Computed values

[DFT (r2SCAN)] W₂ThO₈ in I4/m, no. 87: density ρ = 5.66 g/cm³, energy relative to the most stable decomposition products = 14 meV per atom
[DFT (r2SCAN)] MgHg5Zn2 in Amm2: density ρ = 11.02 g/cm³, energy relative to the most stable decomposition products = 106 meV per atom, atomization energy per atom = 0.83 eV/atom, DOS at the Fermi level = 0.32 per eV per atom
[BEEF-vdW] PbCdYb in P-6m2, no. 187: density ρ = 9.34 g/cm³, DOS at the Fermi level = 0.65 per eV per atom
[DFT-PBEsol] AuZr in Pm-3m, no. 221: density ρ = 12.35 g/cm³, DOS at the Fermi level = 1.34 per eV per atom
[DFT (r2SCAN)] YGeS in P4/nmm, no. 129: density ρ = 5.12 g/cm³, energy relative to the most stable decomposition products = 66 meV per atom, atomization energy per atom = 5.17 eV/atom, DOS at the Fermi level = 0.30 per eV per atom
[rev-vdW-DF2] BiPb₂O₂ in P2₁/m, no. 11: density ρ = 8.66 g/cm³, energy relative to the most stable decomposition products = 31 meV per atom
[DFT (r2SCAN)] Er₂BaSi₃O₁₀ in P2₁/m, no. 11: density ρ = 5.57 g/cm³, energy relative to the most stable decomposition products = -9 meV per atom
[r2SCAN+rVV10] CsScI3 in P63/mmc: density ρ = 4.66 g/cm³, energy relative to the most stable decomposition products = -13 meV per atom